Computed values

Task: estimate the r2SCAN+rVV10 result for Ca5Ag4Mg5F24 (space group P21/c).
Answer: formation energy -3.5 eV atom⁻¹

Q: What does DFT-r2SCAN give for Sn7OsSi16O48 (space group P2)?
A: The formation energy is -2.5 eV atom⁻¹.

Q: What does DFT-r2SCAN give for trigonal NaNb9C6S6 (space group #162)?
A: The formation energy is -1.0 eV atom⁻¹.

Task: estimate the r2SCAN+rVV10 result for rhombohedral KPt2Te3 (space group #166).
Answer: formation energy -0.6 eV atom⁻¹

Q: What does DFT-r2SCAN give for cubic Sc12Zr3N16 (space group #229)?
A: The formation energy is -2.1 eV atom⁻¹.

Task: estimate the DFT-PBEsol result for rhombohedral Sr4PtO6 (space group #167).
Answer: formation energy -2.3 eV atom⁻¹

In the lab, AlN (P63mc) shows a formation enthalpy of -76.1 kcal/mol (298 K, dissociation pressure).
Task: estimate the r2SCAN+rVV10 result for AlN (space group P4/nmm).
Answer: formation energy -1.1 eV atom⁻¹

Q: What does r2SCAN+rVV10 give for Mg11Al2O2(NH)2(CN2)9Cl2 (space group P-3m1)?
A: The formation energy is -1.1 eV atom⁻¹.

Task: estimate the DFT-r2SCAN result for orthorhombic Rb2Cu2TeS (space group #71).
Answer: formation energy -0.7 eV atom⁻¹

Task: estimate the DFT-r2SCAN result for tetragonal Ti9Pt2C8 (space group #139).
Answer: formation energy -1.0 eV atom⁻¹

Task: estimate the DFT-r2SCAN result for La8LuSc7SbAsSe12S8Br2 (space group P1).
Answer: formation energy -2.2 eV atom⁻¹

Task: estimate the r2SCAN+rVV10 result for Pr2SeS2 (space group I-42d).
Answer: formation energy -2.3 eV atom⁻¹